Computed values

Calculations on an ordered monolayer of the thiol C8H18S (R-SH → RS* + H*, R = octyl, H* on a surface anion) on uncoated hexagonal La2O3 (0001) (packing density 3.74 molecules/nm², 2 per supercell) with BEEF-vdW on rev-vdW-DF2 geometries (remark: not checked against measurements; includes a rearrangement of the surface) yield a reaction energy per molecule (from the uncoated surface and the gas, negative if favourable) of -1.57 eV.

With HSE06, we obtain for a Hf atom (bonded to 1 N at 2.00 Å and 5 O at 2.00 to 2.31 Å; bonded to the added N; 0.6 Å into the orthorhombic Hf0.5Zr0.5O2 from the interface) at an O vacancy with added N (charge -1; 0.8 Å into the orthorhombic Hf0.5Zr0.5O2 from the interface) in a stack of o-Hf0.5Zr0.5O2(100) on a-SiO2 (remark: one small model of the interface; the alloy is an ordered stand-in) an intrinsic-atomic-orbital (IAO) charge of Hf (ground state) of 1.50 e.

Calculations on the reaction Al-O + HCl → Al-Cl + H-O of one molecule with one Al-O bond in a-Al3O3N (for one 1.81 Å bond between the attacked Al (bound to 4 O, 1 N) and the leaving O (bound to 3 Al, at 102° and 130° to the bond), selected for a low-energy transition state) with PBE0-D3(BJ) on r2SCAN+rVV10 geometries (remark: the same calculation in r2SCAN+rVV10 missed its lab check on reaction energies; a learned potential made the glass; other bonds change too; the search is unsure in glasses with a metal; the molecule falls apart with no barrier; the attacked bond doesn't fully break) yield a reaction energy (from the free gas and the empty glass, negative if favourable) of 0.85 eV.

Calculations on a C atom (in C4H10AlO; bonded to 3 H and C; one of 2 alike) of reacted AlMe2(OiPr) (split into C4H10AlO (on Ge and Si) and CH3 (on Si)) on adsorbate-free (100) surface of Si0.5Ge0.5 with p(2×2)-ordered tilted dimers (adsorbed at a surface density of 0.82 × 10¹⁴ per cm²) with HSE06 ΔSCF on r2SCAN+rVV10 geometries (remark: its lab check passed, but had no case like this; one random arrangement of the alloy; other products may be lower) yield a core-level C 1s binding energy (from the vacuum level of the adsorbate-free surface, calibrated to one measured line) of 290.33 eV.

Calculations on the aqueous cleavage of the Si-O bond of SiH2(SiH3)-OH (a cluster model of silicon) by F⁻ (with 3 extra explicit water molecules and 1 M etchant, via an associative route) with r2SCAN-D4/SMD//B3LYP-D4 (remark: this method missed its lab check) yield a Gibbs energy of the first transition state relative to the separated reactants (Si-F forms, 25 °C) of 45.9 kJ/mol and a Gibbs energy of the product complex relative to the separated reactants (25 °C) of 81.4 kJ/mol.

Calculations on the gas-phase reaction MoCl5 + SiH3OH → Mo(OSiH3)Cl4 + HCl (second reactant: a molecular model of a lone silanol, in its smallest model; surface modeled: silica) with PW6B95-D3(BJ)//ωB97X-D3(BJ) (remark: not checked against measurements) yield a reaction enthalpy at 298 K of -33.8 kJ/mol.

Calculations on gaseous AsMe2(NiPr2) (name: (diisopropylamino)dimethylarsine) with r2SCAN-D4//ωB97X-D3(BJ) (remark: not checked against measurements) yield a vertical ionization energy of 7.19 eV.

With r2SCAN with semicore states, we obtain for a Ga atom (bonded to 4 O at 1.82 to 1.92 Å) in amorphous Ga-Zn oxide (Ga:Zn = 1:1) (defect-free, quenched sample 6) (remark: such values missed their lab check; a learned potential made the glass) a quadrupole coupling C_Q of ⁷¹Ga of -20.0 MHz.